Simulation summary

* Cd3S4Zn in No. 156, neutral Cd-on-Zn antisite defect (Cd_{Zn}), 32-atom host supercell, chemical potentials taken from the elemental phases: DFT-PBE formation energy 0.16 eV
* rutile-type O2Ru, neutral interstitial O (O_{i}), supercell size: 24 atoms, chemical potential limit: Ru-rich: DFT-PBEsol formation energy 4.59 eV
* rock salt PbTe in No. 225, neutral interstitial Li (Li_{i}), supercell size: 32 atoms, chemical potential limit: Pb-rich: DFT-PBEsol formation energy -0.29 eV
* ScInAl2O6 in R3, neutral Al-on-Sc antisite, 40-atom cell, from the pure elements: DFT-r2SCAN formation energy 1.82 eV
* In3AlN4 in Pm, neutral Ar interstitial, 32-atom cell, from the pure elements: WC (remark: doubtful: it includes the strain energy of another functional's geometry) formation energy 5.68 eV
* MoSeTe3W in No. 156, neutral Se-on-W antisite defect (Se_{W}), 24-atom host supercell, chemical potentials taken from the elemental phases: DFT (LDA) (remark: doubtful: it includes the strain energy of another functional's geometry) formation energy 2.14 eV
* Hf3N6Ti2Zr in No. 10, neutral interstitial C (C_{i}), 24-atom host supercell, chemical potentials taken from the elemental phases: DFT-PBEsol formation energy 4.09 eV
* MgGaAlO4 in Imma, neutral Al vacancy, 28-atom cell, from the pure elements: DFT-PBE formation energy 11.62 eV
* CoNi3 in No. 139, neutral missing Ni atom (v_{Ni}) (site 2 of 2), supercell size: 32 atoms, chemical potential limit: Ni-rich: DFT-PBEsol formation energy 1.86 eV
* L12 Mg3Sn, neutral Sn-on-Mg antisite defect (Sn_{Mg}), supercell size: 32 atoms, chemical potential limit: Sn-rich: DFT (LDA) (remark: doubtful) formation energy -0.27 eV
* Bi3SbTe6, neutral missing Te atom (v_{Te}) (site 5 of 6) in a sheet, 20-atom host supercell, chemical potentials taken from the elemental phases: DFT-PBEsol formation energy 1.27 eV
* Hf2Zr2C3N in R-3m, neutral O interstitial, 32-atom cell, from the pure elements: BLYP (remark: doubtful: it includes the strain energy of another functional's geometry) formation energy 1.62 eV
* NiSi in No. 59, neutral missing Si atom (v_{Si}), supercell size: 32 atoms, chemical potential limit: Si-rich: r2SCAN+rVV10 (remark: doubtful: it includes the strain energy of another functional's geometry) formation energy 1.27 eV
* Ge5Si in No. 8, neutral missing Si atom (v_{Si}), supercell size: 30 atoms, chemical potential limit: Ge-rich: DFT (LDA) (remark: doubtful: it includes the strain energy of another functional's geometry) formation energy 3.37 eV
* MgZnO2 in P3m1, neutral Mg-on-Zn antisite, 36-atom cell, from the pure elements: PET-OMat-S+D3(BJ) (machine-learned potential) formation energy -2.52 eV
* CO4Si in No. 3, neutral missing O atom (v_{O}) (site 3 of 6), 36-atom host supercell, chemical potentials taken from the elemental phases: DFT-PBE (remark: doubtful: it includes the strain energy of another functional's geometry) formation energy 4.55 eV
* In4PSb3 in No. 115, neutral Sb-on-In antisite defect (Sb_{In}) (next to 2 P and 2 Sb), 32-atom host supercell, chemical potentials taken from the elemental phases: DFT-PBEsol formation energy 1.35 eV
* BaSnO3 in Cmmm, neutral Ba vacancy, under -1.2% of biaxial strain in the (110) plane, 30-atom cell, from the pure elements: DFT-r2SCAN (remark: doubtful: it includes the strain energy of another functional's geometry) formation energy 9.95 eV
* AgAl3TaTi in No. 38, neutral missing Al atom (v_{Al}) (site 2 of 3), 36-atom host supercell, chemical potentials taken from the elemental phases: SevenNet-l3i5 (machine-learned potential) formation energy 1.76 eV
* MoN2Ti in No. 12, neutral missing Mo atom (v_{Mo}) (site 3 of 3), 32-atom host supercell, chemical potentials taken from the elemental phases: DFT-PBEsol formation energy 2.47 eV
* Ga3O7P in No. 160, neutral missing O atom (v_{O}) (2-fold site), 33-atom host supercell, chemical potentials taken from the elemental phases: DFT-PBE formation energy 3.97 eV
* α-NaH2N in Fddd, neutral Na interstitial, 32-atom cell, from the pure elements: PBE+D3(BJ) (remark: doubtful: it includes the strain energy of another functional's geometry) formation energy 0.63 eV
* CGe6Si7 in No. 1, neutral missing Si atom (v_{Si}) (site 5 of 7), 28-atom host supercell, chemical potentials taken from the elemental phases: DFT-PBEsol (remark: doubtful: it includes the strain energy of another functional's geometry) formation energy 2.37 eV
* GeSb2Se4 in No. 166, neutral Ge-on-Se antisite defect (Ge_{Se}) (next to 3 Ge and 3 Se), 28-atom host supercell, chemical potentials taken from the elemental phases: DFT-r2SCAN (remark: doubtful: it includes the strain energy of another functional's geometry) formation energy -0.11 eV
* Br2ClCsSc in No. 65, neutral missing Sc atom (v_{Sc}), +2.25% biaxial (110) strain, 30-atom supercell, elemental reference states: MACE-MPA-0 (machine-learned potential) formation energy -1.88 eV
* Ga2AlSb3 in P3m1, neutral Sb vacancy (site 2 of 6), 36-atom cell, from the pure elements: DFT-PBEsol formation energy 2.73 eV
* ScInSi2O7 in C2, neutral Si interstitial, 33-atom cell, from the pure elements: DFT-PBEsol (remark: doubtful: it includes the strain energy of another functional's geometry) formation energy 2.98 eV
* Al2GaInO6 in No. 164, neutral missing O atom (v_{O}) (next to 1 Al and 3 Ga), 30-atom host supercell, chemical potentials taken from the elemental phases: DFT-PBE formation energy 5.08 eV
* BrClN2Ti2, neutral Br-on-Cl antisite defect (Br_{Cl}) in a sheet, 24-atom host supercell, chemical potentials taken from the elemental phases: DFT-r2SCAN (remark: doubtful: it includes the strain energy of another functional's geometry) formation energy 0.37 eV
* Hf3S10Zr2 in No. 164, neutral missing S atom (v_{S}) (site 2 of 5), 45-atom host supercell, chemical potentials taken from the elemental phases: PBE+D3(BJ) formation energy 3.56 eV
* Ge2Hf3 in No. 127, neutral missing Ge atom (v_{Ge}), supercell size: 30 atoms, chemical potential limit: Hf-rich: MACE-MPA-0 (machine-learned potential) formation energy 1.17 eV
* MoS2Se6W3 in No. 156, neutral Mo-on-W antisite defect (Mo_{W}) (site 3 of 3), 36-atom host supercell, chemical potentials taken from the elemental phases: DFT-PBE (remark: doubtful: it includes the strain energy of another functional's geometry) formation energy -0.25 eV